When Mg6S5Se [R3] is calculated with HSE06 hybrid DFT, the formation enthalpy is -1.53 eV atom⁻¹.

We ran r2SCAN meta-GGA on AgNbS3 [Cmcm] and found that its average volume per atom is 18.6 Å³/atom.

When a 2D sheet of hafnium pentatelluride [Cm] (1 ML) is calculated with DFT-LDA (remark: doubtful), the CBM depth below vacuum is 4.56 eV.

When GeSc2Te4 [I-4m2] is calculated with HSE06 hybrid DFT, the calculated band gap is 0.85 eV.

When a neutral Se-on-As antisite in Ba4AsSe2 [P21/m] (28-atom cell, from the pure elements) is calculated with N12 (remark: doubtful: it includes the strain energy of another functional's geometry), the ΔE_f is -1.04 eV.

When magnesium metastannate(11-20) [R3c] (7.9 Å thick) is calculated with MACE-MPA-0 (machine-learned potential), the surface energy γ is 1.45 J/m2.

When Sc3Pt2Sn3(10-10) [P-62m] (12.8 Å thick) is calculated with HISS, the E_vac − E_F is 3.96 eV.

When a (10-10) film of Sr2CaAg6 (about 7 Å thick ({11-20} on the underlying hexagonal axes), with Au for the outermost Ag) is calculated with HSE06 hybrid DFT, the DOS near E_F (about ±0.2 eV) is 0.236 states/eV per atom.